Simulation summary

Calculations on F diffusion along the coincident-site Ru(0001)/TiN(111) heterointerface (Ti-terminated TiN) (matched at 16:13 surface cells, rotated by 13.9°, TiN strained by 0.3% and 0.3%) with r2SCAN (remark: this method missed its lab check; an idealized interface) yield a segregation energy from the Ru lattice interior, most stable bulk site as reference (negative = stable segregation) of -3.58 eV.